r2SCAN+rVV10 run on Si(110), with one H on each top Si atom, reaction Si-H* + AlMe3 → Si-AlMe2* + CH4 (ligand exchange on a hydrogen-ended surface), 1.25 nm² cell finished: zero-point energy correction to the activation barrier from the adsorbed state = -0.02 eV, zero-point correction to ETS − E(separated reactants) = 0.04 eV, zero-point vibrational energy (ZPVE) correction to the adsorption energy prior to reaction = 0.05 eV, ZPE contribution to ΔE_rxn (separated products relative to separated reactants) = 0.09 eV
r2SCAN+rVV10 run on α-cristobalite SiO₂(101) at a single-silanol coverage of 4.9 groups/nm², etch step (*O)SiF3 + HF(g) + NH3(g) → *OH + NH3(g) + SiF4(g) (HF breaking the last Si-O back bond, with NH3 as the proton's relay), A_cell = 1.63 nm² (remark: a proton is already shared or passed in the adsorbed state; the saddle covers only a later part of the step) finished: ZPE correction to the activation energy from the adsorbed state = -0.09 eV